Computed values

r2SCAN+rVV10 gives Cu2GeI4 (space group R-3m) a theoretical density of 5.57 g/cm3, an energy above the convex hull of competing phases of 10 meV per atom and a cohesive energy per atom of 2.82 eV atom⁻¹. r2SCAN+rVV10 gives In3Sb2 (space group P-3m1) a theoretical density of 7.00 g/cm3, a cohesive energy per atom of 2.63 eV atom⁻¹ and a Fermi-level density of states of 0.473 per eV per atom. r2SCAN+U gives Bi4FeAl3O12 (space group R3c) a theoretical density of 8.39 g/cm3 and an energy above the convex hull of competing phases of 54 meV per atom. r²SCAN gives NaCa14Ru(O2)16 (space group I4/mmm) a theoretical density of 3.46 g/cm3 and a cohesive energy per atom of 4.50 eV atom⁻¹.